Computed values

When cubic YPd3(111) on palmierite-type Ba3P2O8(0001) is calculated with r2SCAN+rVV10, the shortest distance across the interface is 2.38 Å and the interface dipole potential step ΔV is 2.79 eV.
We ran r2SCAN+rVV10 on fcc Au(111) on γ′-Cu3Al(021), coincidence cell 4 and found that its work of separation is 2.77 J m⁻², its shortest distance across the interface is 2.54 Å and its contact potential difference Φ(Au) − Φ(Cu3Al) is 0.470 eV.
We ran r2SCAN+rVV10 with HSE06 band edges on cubic HfN(100) on a cubic GaAs(110) substrate (remark: this method failed a lab check: a barrier's change between two metals on one substrate) and found that its Schottky barrier to the conduction band is 1.21 eV and its Schottky barrier to the valence band is 0.0975 eV.
We ran r2SCAN+rVV10 on P4/nmm HfSiS(001) on Pnma GeSe(001) and found that its shortest distance across the interface is 2.81 Å and its interface dipole potential step ΔV is 0.530 eV.
When spinel Co3O4(111) on top of orthorhombic ScAlN2(100) [wurtzite (11-20)] is calculated with r2SCAN+rVV10 with HSE06 band edges, the valence-band offset (Co3O4 minus ScAlN2) is -1.09 eV and the conduction-band offset (Co3O4 minus ScAlN2) is -2.10 eV.
When C15 YNi2(100) on cubic ZnS(100) is calculated with r2SCAN+rVV10, the shortest distance across the interface is 2.19 Å and the interface dipole potential step ΔV is -3.24 eV.
We ran r2SCAN on NbSn in contact with amorphous ZrO2 (remark: a learned potential made the glass; this method failed a lab check: effective work function on HfO₂) and found that its Φm,eff is 4.26 eV.
When AlMo on amorphous ZrO2 is calculated with r2SCAN with HSE06 band edges (remark: a learned potential made the glass; doubtful), the Schottky barrier to the valence band is 4.14 eV.
When Bi(0001) in contact with Ta2C(01−11) is calculated with r2SCAN+rVV10, the work of separation is 1.33 J m⁻², the metal–substrate work of adhesion Wa (not exceeding 2σ_metal) is 0.622 J m⁻², the equilibrium contact angle is 0 deg and the interfacial separation is 2.40 Å.
When cubic Nb3Ge(111) on wurtz-stannite Cu2CdSiS4(010) is calculated with r2SCAN+rVV10 (remark: this method failed a lab check: work of separation), the work of separation is 2.17 J m⁻².
We ran r2SCAN+rVV10 on tetragonal Zr2Si(211) on sillenite Bi12GeO20(110) (remark: this method failed a lab check: work of separation) and found that its work of separation is 2.88 J m⁻².
When C2/c Y2SiO5(20-1) on I-42d CuBS2(110) is calculated with r2SCAN+rVV10 with HSE06 band edges, the valence-band offset (Y2SiO5 minus CuBS2) is -2.33 eV and the conduction-band offset (Y2SiO5 minus CuBS2) is 1.50 eV.
When scheelite-type SrZnF4(001) on top of cubic Si(100) is calculated with r2SCAN+rVV10 with HSE06 band edges, the valence-band offset (SrZnF4 minus Si) is -5.49 eV and the conduction-band offset (SrZnF4 minus Si) is 1.05 eV.
We ran r2SCAN with HSE06 band edges on the interface between Pd2Si and BP(110) (remark: this method failed a lab check: a barrier's change between two contacts on one III–V crystal; this method failed a lab check: a barrier's change between two nitrides or other such compounds on Si or Ge) and found that its Schottky barrier to the conduction band is 1.27 eV and its Schottky barrier to the valence band is 0.675 eV.
When cubic BaTe(100) on cubic ZrO2(110) is calculated with r2SCAN+rVV10, the work of separation is 0.626 J m⁻², the shortest distance across the interface is 2.59 Å and the interface dipole potential step ΔV is 0.545 eV.
We ran HSE06 + SOC on the junction between In0.1875Al0.0625Ga0.75N and In0.25Al0.1875Ga0.5625N, coherently strained to (10−10)-oriented In0.375Ga0.625N and found that its conduction-band offset (In0.25Al0.1875Ga0.5625N minus In0.1875Al0.0625Ga0.75N) is 0.0352 eV, its theoretical energy gap of In0.1875Al0.0625Ga0.75N is 2.27 eV and its theoretical energy gap of In0.25Al0.1875Ga0.5625N is 2.36 eV.
We ran r2SCAN+rVV10 on rock-salt InTe(100) on cubic TiN(100) and found that its work of separation is 0.865 J m⁻², its shortest distance across the interface is 2.90 Å and its contact potential difference Φ(InTe) − Φ(TiN) is 1.49 eV.
When hexagonal Hf(10-10) on 6H SiC(10-10) is calculated with r2SCAN+rVV10, the shortest distance across the interface is 2.20 Å and the interface dipole potential step ΔV is -1.09 eV.
When fcc Al(100) on monoclinic Ni3Sn4(001) is calculated with r2SCAN+rVV10, the work of separation is 2.22 J m⁻², the shortest distance across the interface is 2.49 Å and the contact potential difference Φ(Al) − Φ(Ni3Sn4) is 0.0220 eV.
When hexagonal Li3P(0001) on top of monoclinic BiVO4(010) is calculated with r2SCAN+rVV10 with HSE06 band edges, the valence-band offset (Li3P minus BiVO4) is 2.51 eV and the conduction-band offset (Li3P minus BiVO4) is 0.656 eV.
We ran r2SCAN+rVV10 on bcc W(100) on tetragonal Sr4P2O(001) (remark: this method failed a lab check: work of separation) and found that its work of separation is 1.62 J m⁻².
When PbSnO3/Ba0.5Sr0.5HfO3 on PbSnO3(001) is calculated with a dielectric-dependent hybrid + SOC (remark: this method failed a lab check: barrier for electrons), the conduction-band offset (Ba0.5Sr0.5HfO3 minus PbSnO3) is 2.04 eV.
We ran r2SCAN+rVV10 with HSE06 band edges on rhombohedral NaYS2(10-14) on top of cubic Si(110), coincidence cell 4 and found that its valence-band offset (NaYS2 minus Si) is -2.17 eV and its conduction-band offset (NaYS2 minus Si) is -0.100 eV.
We ran r2SCAN+rVV10 on bilayer CdI2O6 and found that its work of separation is 0.897 J m⁻², its interlayer sliding stiffness is 42.9 GPa/nm and its interlayer distance between facing atomic planes is 1.39 Å.